First-principles data

Calculations on F added to a threefold-coordinated C atom (bonded to three Si) near the 4H-SiC(0001)–Al2O3 interface (in the 4H-SiC, 1.0 Å away from interface 2 with Al2O3, C face (000-1)) with HSE06 (remark: one site in one model; the site was built around H, so may be tight; a lower structure may be missing; includes a wider rearrangement of the stack; not checked against measurements) yield a binding energy (positive if bound) relative to interstitial F 4.8 Å into the 4H-SiC (Fermi level at mid-gap of 4H-SiC) of 5.14 eV and a binding energy (positive if bound) relative to interstitial F 4.8 Å into the 4H-SiC (Fermi level at the CBM of 4H-SiC) of 5.14 eV.